DFT results

clean Si(001)-2×1, band of the scissor of SiH2 bonded to Ge and Si (mixed with the scissor of SiH2 bonded to Si; one mode per cell) at the reacting site after the step Si2H6(g) → Si2H5* + H* (at the two atoms of one dimer (bare Si and bare Ge)), 2.4 nm² cell
functional: r²SCAN+rVV10
remark: not checked against measurements; this method's intensities are noisy on Si and Ge, and weak ones by twofold or more; the product may have lower forms
infrared band strength per cell for out-of-plane polarisation: 53 km/mol

α-cristobalite SiO2(101) with 4.9 single silanols per nm², band of the Si-O stretch of OH bonded to Si (mixed with the motion of the slab's own bonds; the 2nd highest in wavenumber of 3 such; one mode per cell) at the reacting site after the step O-H* + Si(nPr)(OMe)3 → O-Si(nPr)(OMe)2* + MeOH, 1.6 nm² cell
functional: r²SCAN+rVV10
remark: not checked against measurements; the product may have lower forms
infrared band strength per cell for out-of-plane polarisation: 150 km/mol